Computed values

LAK on r²SCAN geometries predicts that a Zn atom (bonded to 4 O at 1.92 to 2.09 Å) in a-InGaZnO4 model prepared by cooling at 270 K/ps (quenched structure 1, no defects) (remark: such values missed their lab check; a learned potential made the glass) has a quadrupole coupling C_Q of ⁶⁷Zn of -20.6 MHz.